Simulation summary

r2SCAN+rVV10 gives the reaction RuCpEt(CO)2 → Ru(C5H5)Et(CO)* + CO* (RuCpEt(CO)2 = dicarbonyl(cyclopentadienyl)(ethyl)ruthenium) on Pt(111) (clean surface) (A = 1.07 nm² per cell) (remark: its electronic state is in doubt) a Bader charge of the reacting Pt atom at the transition state of 0.07 e, a Bader charge of the reacting Ru atom at the transition state of 0.76 e and a Bader charge of the reacting C atom at the transition state of 1.02 e.